formula; space group; case; functional; remark; result
CaGa2B2O7; R-3c, rhombohedral; -; r²SCAN; -; conduction-band effective mass 0.56 m_0
RuPt4Pd; P4/mmm, tetragonal; neutral Pt antisite on the Ru site, 54-atom supercell, referenced to the pure elements; GGA-PBEsol; -; defect formation energy 0.09 eV
ordered Sn0.5Si0.1Ge0.4; Cm, monoclinic; -; HSE; -; near-Fermi-level density of states (DOS, window half-width ≈ 0.4 eV) 0.042 states/eV per atom
Ag3Zn4Al2; C2/m; neutral Zn vacancy (next to 6 Ag, 2 Al and 4 Zn), 36-atom cell, from the pure elements; r²SCAN; doubtful; defect formation energy 0.16 eV
HfTi2Sb; -; film, in (001) orientation,, ca. 8 Å thick, in the ordered crystal's own setting, outermost Ti sites occupied by Ta; HISS; -; near-Fermi-level density of states (DOS, window half-width ≈ 0.2 eV) 0.594 states/eV per atom
SrMg3La2; P4/mmm, tetragonal; (110) facet, t_film = 8.4 Å; GGA-PBEsol; doubtful; near-Fermi-level density of states (DOS, window half-width ≈ 0.2 eV) 1.176 states/eV per atom
In8Te2Se3S3; Pm, monoclinic; neutral In antisite on the Te site (site 2 of 2), supercell size: 32 atoms; r2SCAN+D3(BJ); doubtful; "net magnetic moment of the simulation cell (spin only) 0.333 Bohr magnetons; largest atomic spin magnetic moment 0.034 Bohr magnetons"
ordered AuIn0.5Al1.5; P-4m2, tetragonal; neutral Au antisite on the In site, supercell size: 24 atoms; rev-vdW-DF2; -; near-Fermi-level density of states (DOS, window half-width ≈ 0.4 eV) 0.318 states/eV per atom
Fe4Co3Ni; Pmmm, orthorhombic; neutral vacancy on the Co sublattice (14-fold site), supercell size: 32 atoms; r²SCAN; -; maximum host-atom displacement Δr_max 0.116 angstrom
GeSiCSn; Pmc2_1, orthorhombic; Bi substituting for Sn, substituted fraction x = 1/8; r²SCAN; -; near-Fermi-level density of states (DOS, window half-width ≈ 0.4 eV) 0.113 states/eV per atom
Mn3Si4; I4/mmm, tetragonal; -; HSEsol; -; net magnetic moment μ 0.12 μB/atom
Y3Cu4Zn2; C2/m; (110) surface, 7.8 Å film; GGA-PBEsol; -; near-Fermi-level density of states (DOS, window half-width ≈ 0.2 eV) 0.852 states/eV per atom
ZrHf4Co; P4/mmm, tetragonal; -; r²SCAN; -; cell volume per atom 20.1 A^3/atom
ordered In0.5Al0.5Se; C2/c, monoclinic; -; HSE; -; "unit cell dimension a 10.40 angstrom; lattice parameter b 8.620 angstrom; length of lattice vector c 6.160 angstrom; density 4.450 g/cm³; mean nearest-neighbour distance 2.569 angstrom; interaxial angle β in the conventional cell 125.9 deg"
YCuOSe; P4/nmm, tetragonal; -; HSE; -; formation energy from the elements -2.18 eV/atom
NbCo2Te3; P21/m; sheet, 2 layers; HSEsol; doubtful; WF 4.53 eV
Li2Ti6O13; C2/m, monoclinic; Ta substituting for Ti (site 2 of 3), substituted fraction x = 1/12; r2SCAN+D3(BJ)-ATM; doubtful: it includes the strain energy of another functional's geometry; substitution energy E_sub 1.20 eV
Yb2PdIr3; R-3m; -; r2SCAN-L; doubtful: the cell and its end members may not have kept one structure; ΔE_mix vs. Fd-3m YbIr2 and Fd-3m YbPd2 21.73 meV atom⁻¹
Cs2PbCrCl6; I4/m, tetragonal; Ag substituting for Pb, substituted fraction x = 1/4; GGA-PBEsol; -; substitution energy E_sub 0.66 eV
Ti3SiCN; P-3m1; O substituting for C, 1 in 8; HSE; -; near-Fermi-level density of states (DOS, window half-width ≈ 0.4 eV) 0.275 states/eV per atom
CoTeI; P2_1/m, monoclinic; free-standing 2D crystal, thickness 1 layer; r2SCAN+rVV10; -; electron affinity (EA) 4.24 eV
RbNaTeBr6; P312, trigonal; (11-20) facet, t_film = 11.0 Å; HSE; -; ionization potential (IP) 6.66 eV
Ba4Au3Zn; Pmm2; Ga substituting for Zn, 1 in 4; LDA; doubtful: it includes the strain energy of another functional's geometry; substitution energy E_sub -0.68 eV
Mg3BN3; P6_3/mmc, hexagonal; Ge substituting for B, substituted fraction x = 1/8; LDA; doubtful: the moment doesn't fit the electron count, so bands are partly filled on this k-mesh; "net magnetic moment of the simulation cell (spin only) 0.876 Bohr magnetons; largest atomic spin magnetic moment 0.193 Bohr magnetons"